When Ba3In2P4 in C2/c is calculated with AMSET without the carriers' screening of phonons (r²SCAN's bands fitted to HSE06's, with spin-orbit coupling), the POP share of the total electron scattering rate at 600 K (pure crystal) is 97 %, the ratio of the maximum n-type power factor along the best axis to the worst-axis power factor at the same carrier concentration (AMSET, 600 K) is 1.6, the AMSET-calculated best-axis power factor (PF) at 600 K, maximized over electron concentration is 10.4 μW/(cm K²), the electrical conductivity at an electron concentration of 10¹⁹ cm⁻³ and 600 K (AMSET) is 11 S/cm and the μ_e (n = 10¹⁹ cm⁻³, 600 K, AMSET) is 7 cm2/V·s.
When InTe (indium(II) telluride) in P63/mmc is calculated with AMSET without the carriers' screening of phonons (r²SCAN's bands fitted to HSE06's, with spin-orbit coupling), the POP share of the total electron scattering rate at 600 K (pure crystal) is 92 %, the ratio of the maximum n-type power factor along the best axis to the worst-axis power factor at the same carrier concentration (AMSET, 600 K) is 1.3, the AMSET-calculated best-axis power factor (PF) at 600 K, maximized over electron concentration is 28.6 μW/(cm K²), the electrical conductivity at an electron concentration of 10¹⁹ cm⁻³ and 600 K (AMSET) is 127 S/cm and the μ_e (n = 10¹⁹ cm⁻³, 600 K, AMSET) is 80 cm2/V·s.
When AgZnGaSe3 in Cm is calculated with AMSET without the carriers' screening of phonons (r²SCAN's bands fitted to HSE06's, with spin-orbit coupling), the POP share of the total electron scattering rate at 600 K (pure crystal) is 96 %, the ratio of the maximum n-type power factor along the best axis to the worst-axis power factor at the same carrier concentration (AMSET, 600 K) is 1.4, the AMSET-calculated best-axis power factor (PF) at 600 K, maximized over electron concentration is 6.0 μW/(cm K²), the electrical conductivity at an electron concentration of 10¹⁹ cm⁻³ and 600 K (AMSET) is 228 S/cm and the μ_e (n = 10¹⁹ cm⁻³, 600 K, AMSET) is 143 cm2/V·s.
We ran AMSET without the carriers' screening of phonons (r²SCAN's bands fitted to HSE06's, with spin-orbit coupling) on Rb2Zn5As4 in Cmcm and found that its POP share of the total electron scattering rate at 600 K (pure crystal) is 97 %, its ratio of the maximum n-type power factor along the best axis to the worst-axis power factor at the same carrier concentration (AMSET, 600 K) is 1.3, its AMSET-calculated best-axis power factor (PF) at 600 K, maximized over electron concentration is 11.0 μW/(cm K²), its electrical conductivity at an electron concentration of 10¹⁹ cm⁻³ and 600 K (AMSET) is 154 S/cm and its μ_e (n = 10¹⁹ cm⁻³, 600 K, AMSET) is 96 cm2/V·s.
We ran DFT (r2SCAN) on CdAlSbTe in R3m (temperature: 600, carriers: electrons, doping: 19) and found that its POP share of the total electron scattering rate at 600 K (pure crystal) is 91 %, its intrinsic electron–polar-phonon scattering rate at 600 K is 31.9 per ps, its electrical conductivity at an electron concentration of 10¹⁹ cm⁻³ and 600 K (AMSET) is 294 S/cm, its conduction-band deformation potential is 6.8 eV and its electronic dielectric constant supplied to AMSET is 9.0.
We ran AMSET without the carriers' screening of phonons (r²SCAN's bands fitted to HSE06's, with spin-orbit coupling) on wurtz-stannite Ag2CdSiS4 and found that its POP share of the total electron scattering rate at 600 K (pure crystal) is 93 %, its ratio of the maximum n-type power factor along the best axis to the worst-axis power factor at the same carrier concentration (AMSET, 600 K) is 1.2, its AMSET-calculated best-axis power factor (PF) at 600 K, maximized over electron concentration is 3.8 μW/(cm K²), its electrical conductivity at an electron concentration of 10¹⁹ cm⁻³ and 600 K (AMSET) is 71 S/cm and its μ_e (n = 10¹⁹ cm⁻³, 600 K, AMSET) is 44 cm2/V·s.
When Hg2GeSe4 in I-4 is calculated with AMSET without the carriers' screening of phonons (r²SCAN's bands fitted to HSE06's, with spin-orbit coupling), the POP share of the total electron scattering rate at 600 K (pure crystal) is 97 %, the ratio of the maximum n-type power factor along the best axis to the worst-axis power factor at the same carrier concentration (AMSET, 600 K) is 1.2, the AMSET-calculated best-axis power factor (PF) at 600 K, maximized over electron concentration is 3.7 μW/(cm K²), the electrical conductivity at an electron concentration of 10¹⁹ cm⁻³ and 600 K (AMSET) is 176 S/cm and the μ_e (n = 10¹⁹ cm⁻³, 600 K, AMSET) is 110 cm2/V·s.
When NaBiTe2 in R-3m is calculated with AMSET without the carriers' screening of phonons (r²SCAN's bands fitted to HSE06's, with spin-orbit coupling), the POP share of the total electron scattering rate at 600 K (pure crystal) is 96 %, the ratio of the maximum n-type power factor along the best axis to the worst-axis power factor at the same carrier concentration (AMSET, 600 K) is 85.0, the AMSET-calculated best-axis power factor (PF) at 600 K, maximized over electron concentration is 6.6 μW/(cm K²), the electrical conductivity at an electron concentration of 10¹⁹ cm⁻³ and 600 K (AMSET) is 57 S/cm and the μ_e (n = 10¹⁹ cm⁻³, 600 K, AMSET) is 35 cm2/V·s.
We ran AMSET without the carriers' screening of phonons (r²SCAN's bands fitted to HSE06's, with spin-orbit coupling) on AgZn2GaSe4 in I-42m and found that its POP share of the total electron scattering rate at 600 K (pure crystal) is 96 %, its ratio of the maximum n-type power factor along the best axis to the worst-axis power factor at the same carrier concentration (AMSET, 600 K) is 1.0, its AMSET-calculated best-axis power factor (PF) at 600 K, maximized over electron concentration is 4.8 μW/(cm K²), its electrical conductivity at an electron concentration of 10¹⁹ cm⁻³ and 600 K (AMSET) is 212 S/cm and its μ_e (n = 10¹⁹ cm⁻³, 600 K, AMSET) is 132 cm2/V·s.
When KCuS in Pnma is calculated with AMSET without the carriers' screening of phonons (r²SCAN's bands fitted to HSE06's, with spin-orbit coupling), the POP share of the total electron scattering rate at 600 K (pure crystal) is 98 %, the ratio of the maximum n-type power factor along the best axis to the worst-axis power factor at the same carrier concentration (AMSET, 600 K) is 6.4, the AMSET-calculated best-axis power factor (PF) at 600 K, maximized over electron concentration is 7.8 μW/(cm K²), the electrical conductivity at an electron concentration of 10¹⁹ cm⁻³ and 600 K (AMSET) is 9 S/cm and the μ_e (n = 10¹⁹ cm⁻³, 600 K, AMSET) is 6 cm2/V·s.
We ran AMSET without the carriers' screening of phonons (r²SCAN's bands fitted to HSE06's, with spin-orbit coupling) on Cu2SiSe2S in Cmc21 and found that its POP share of the total electron scattering rate at 600 K (pure crystal) is 71 %, its ratio of the maximum n-type power factor along the best axis to the worst-axis power factor at the same carrier concentration (AMSET, 600 K) is 1.7, its AMSET-calculated best-axis power factor (PF) at 600 K, maximized over electron concentration is 23.0 μW/(cm K²), its electrical conductivity at an electron concentration of 10¹⁹ cm⁻³ and 600 K (AMSET) is 44 S/cm and its μ_e (n = 10¹⁹ cm⁻³, 600 K, AMSET) is 27 cm2/V·s.
We ran AMSET without the carriers' screening of phonons (r²SCAN's bands fitted to HSE06's, with spin-orbit coupling) on SrBi2Se4 in R-3m and found that its POP share of the total electron scattering rate at 600 K (pure crystal) is 98 %, its ratio of the maximum n-type power factor along the best axis to the worst-axis power factor at the same carrier concentration (AMSET, 600 K) is 5.3, its AMSET-calculated best-axis power factor (PF) at 600 K, maximized over electron concentration is 3.4 μW/(cm K²), its electrical conductivity at an electron concentration of 10¹⁹ cm⁻³ and 600 K (AMSET) is 82 S/cm and its μ_e (n = 10¹⁹ cm⁻³, 600 K, AMSET) is 51 cm2/V·s.
When AgIn5Se8 in P-42m is calculated with AMSET without the carriers' screening of phonons (r²SCAN's bands fitted to HSE06's, with spin-orbit coupling), the POP share of the total electron scattering rate at 600 K (pure crystal) is 97 %, the ratio of the maximum n-type power factor along the best axis to the worst-axis power factor at the same carrier concentration (AMSET, 600 K) is 1.1, the AMSET-calculated best-axis power factor (PF) at 600 K, maximized over electron concentration is 4.0 μW/(cm K²), the electrical conductivity at an electron concentration of 10¹⁹ cm⁻³ and 600 K (AMSET) is 138 S/cm and the μ_e (n = 10¹⁹ cm⁻³, 600 K, AMSET) is 86 cm2/V·s.
When Cd3O2S in Cc is calculated with AMSET without the carriers' screening of phonons (r²SCAN's bands fitted to HSE06's, with spin-orbit coupling), the POP share of the total electron scattering rate at 600 K (pure crystal) is 89 %, the ratio of the maximum n-type power factor along the best axis to the worst-axis power factor at the same carrier concentration (AMSET, 600 K) is 1.1, the AMSET-calculated best-axis power factor (PF) at 600 K, maximized over electron concentration is 3.9 μW/(cm K²), the electrical conductivity at an electron concentration of 10¹⁹ cm⁻³ and 600 K (AMSET) is 137 S/cm and the μ_e (n = 10¹⁹ cm⁻³, 600 K, AMSET) is 85 cm2/V·s.
When Cu2InAlS4 in I-4 is calculated with AMSET without the carriers' screening of phonons (r²SCAN's bands fitted to HSE06's, with spin-orbit coupling), the POP share of the total electron scattering rate at 600 K (pure crystal) is 94 %, the ratio of the maximum n-type power factor along the best axis to the worst-axis power factor at the same carrier concentration (AMSET, 600 K) is 1.2, the AMSET-calculated best-axis power factor (PF) at 600 K, maximized over electron concentration is 5.7 μW/(cm K²), the electrical conductivity at an electron concentration of 10¹⁹ cm⁻³ and 600 K (AMSET) is 121 S/cm and the μ_e (n = 10¹⁹ cm⁻³, 600 K, AMSET) is 76 cm2/V·s.
When CdAlBiTe in R3m (temperature: 600, bands: hse06, carriers: electrons, doping: 19) is calculated with AMSET without the carriers' screening of phonons (r²SCAN's bands fitted to HSE06's, without spin-orbit coupling), the POP share of the total electron scattering rate at 600 K (pure crystal) is 92 %, the intrinsic electron–polar-phonon scattering rate at 600 K is 15.0 per ps and the thermoelectric power from AMSET for 10¹⁹ electrons/cm³ at 600 K is -75 μV/K.
When AgHg2AlS4 in I-4 is calculated with AMSET without the carriers' screening of phonons (r²SCAN's bands fitted to HSE06's, with spin-orbit coupling), the POP share of the total electron scattering rate at 600 K (pure crystal) is 97 %, the ratio of the maximum n-type power factor along the best axis to the worst-axis power factor at the same carrier concentration (AMSET, 600 K) is 1.2, the AMSET-calculated best-axis power factor (PF) at 600 K, maximized over electron concentration is 3.0 μW/(cm K²), the electrical conductivity at an electron concentration of 10¹⁹ cm⁻³ and 600 K (AMSET) is 81 S/cm and the μ_e (n = 10¹⁹ cm⁻³, 600 K, AMSET) is 51 cm2/V·s.
When Te2O5 in P21 is calculated with AMSET without the carriers' screening of phonons (r²SCAN's bands fitted to HSE06's, with spin-orbit coupling), the POP share of the total electron scattering rate at 600 K (pure crystal) is 88 %, the ratio of the maximum n-type power factor along the best axis to the worst-axis power factor at the same carrier concentration (AMSET, 600 K) is 40.6, the AMSET-calculated best-axis power factor (PF) at 600 K, maximized over electron concentration is 4.0 μW/(cm K²), the electrical conductivity at an electron concentration of 10¹⁹ cm⁻³ and 600 K (AMSET) is 5 S/cm and the μ_e (n = 10¹⁹ cm⁻³, 600 K, AMSET) is 3 cm2/V·s.
When CdInSbTe in Pmn21 (temperature: 600, bands: hse06, carriers: electrons, doping: 19) is calculated with AMSET without the carriers' screening of phonons (r²SCAN's bands fitted to HSE06's, with spin-orbit coupling), the POP share of the total electron scattering rate at 600 K (pure crystal) is 94 %, the intrinsic electron–polar-phonon scattering rate at 600 K is 24.7 per ps, the electrical conductivity at an electron concentration of 10¹⁹ cm⁻³ and 600 K (AMSET) is 728 S/cm and the thermoelectric power from AMSET for 10¹⁹ electrons/cm³ at 600 K is -85 μV/K.